1. IrC6N6H3 (No. 162): DFT-HSE06 E_form 0.20 eV per atom
2. hafnium iridium palladium silicide (Hf2IrPdSi2) (No. 14): PET-OMat-S (machine-learned potential) E_form -1.01 eV per atom
3. strontium indium carbide (Sr4In2C) (No. 141): DFT-PBEsol E_form -0.05 eV per atom
4. intermetallic AuNi3Sn3 (No. 8): DFT-r2SCAN E_form -0.12 eV per atom
5. intermetallic HfLi4Zn (No. 216): RPA@r2SCAN (remark: doubtful: it includes the strain energy of another functional's geometry) E_form 0.25 eV per atom
6. manganese tungsten boride (MnWB) (No. 127): MACE-MPA-0 (machine-learned potential) E_form -0.32 eV per atom
7. ZnAl2B6 (P6/mmm), P6/mmm order with 42% unlike pairs: SevenNet-0 (machine-learned potential) E_form 0.06 eV per atom
8. SiZr3O8 (P-4m2): LAK (remark: doubtful: it includes the strain energy of another functional's geometry) E_form -3.21 eV per atom
9. Ir2NiSn (P4/mmm): DFT-HSE06 E_form -0.09 eV per atom
10. Pb4SnSe3Te2 (I4mm): DFT-HSE06 E_form -0.49 eV per atom
11. tungsten titanium selenide (W3TiSe8) (No. 187): r2SCAN-L (remark: doubtful: it includes the strain energy of another functional's geometry) E_form -0.70 eV per atom
12. CdAg2SiSe2Te2 (No. 6): DFT-HSE06 E_form -0.36 eV per atom